Simulation summary

Within PET-OMat-S (machine-learned potential), WNi6In (P4/mmm, tetragonal) is found to have a bulk modulus K of 186 GPa.

Within PET-OMAD-S (machine-learned potential), NbMo2Rh (Ama2, orthorhombic) is found to have a bulk modulus K of 233 GPa.

ZrAg5O3 (P31m) was studied in AM05, where its bulk modulus K equals 87 GPa.

Within PET-MAD-S 1.6 (machine-learned potential), Mg3Zn2 (P-3m1) is found to have a bulk modulus K of 50 GPa.

RbLiSO4 (F-43m) was studied in MACE-MPA-0 (machine-learned potential), where its bulk modulus K equals 45 GPa.

In5N2PAs2 (Imm2, orthorhombic) was studied in DFT (PBEsol), where its bulk modulus K equals 75 GPa.

SrZnOS (P6_3mc, hexagonal) was studied in PET-MAD-S 1.6 (machine-learned potential), where its bulk modulus K equals 68 GPa.

Within HSE03, CaFe2S4 (I4/m, tetragonal) is found to have a bulk modulus K of 17 GPa.

Within MACE-MPA-0 (machine-learned potential), Hf3SnS8 (P2) is found to have a bulk modulus K of 69 GPa.

CoPtSi4 (R-3m, rhombohedral) was studied in DFT (PBEsol), where its bulk modulus K equals 178 GPa.

SrInGa (P3m1, trigonal) was studied in HSE06 hybrid DFT (remark: doubtful: it relaxed to a cell whose proportions differ from the given one's by over 8%), where its bulk modulus K equals 38 GPa.

Within HSE06 hybrid DFT, CaLa2SiN (P4/mmm, tetragonal) is found to have a bulk modulus K of 75 GPa.

TiNi2Ga (P4/mmm) was studied in DFT (PBEsol), where its bulk modulus K equals 171 GPa.

Within r2SCAN meta-GGA, Ca6AgAuSn4 (I4/mmm, tetragonal) is found to have a bulk modulus K of 44 GPa.

BiSb3STe5 (Pm, monoclinic) was studied in SevenNet-0+D3(BJ) (machine-learned potential), where its bulk modulus K equals 40 GPa.

YLu3Ni4Sb4 (P-43m, cubic) was studied in PET-OMat-S (machine-learned potential), where its bulk modulus K equals 91 GPa.

Within DFT (PBEsol), rocksaline MgMoN2 is found to have a bulk modulus K of 263 GPa.

Within MACE-MPA-0 (machine-learned potential), V3Co2Ir (C2/m, monoclinic) is found to have a bulk modulus K of 214 GPa.

YSc2Pd3 (P4/mmm) was studied in DFT (PBEsol), where its bulk modulus K equals 114 GPa.

Within DFT (PBEsol), HfPdZn2 (F-43m, cubic) is found to have a bulk modulus K of 145 GPa.

Within DFT (PBEsol), BaPdAgIn (R3m, rhombohedral) is found to have a bulk modulus K of 48 GPa.

Within PET-OMAD-S (machine-learned potential), Ti2SiN (R-3m, rhombohedral) is found to have a bulk modulus K of 181 GPa.

Within PET-OMAD-S (machine-learned potential), BaSnS2 (P2_1/m, monoclinic) is found to have a bulk modulus K of 35 GPa.

Within HSE06 hybrid DFT, HfTi2S3 (P-62c, hexagonal) is found to have a bulk modulus K of 157 GPa.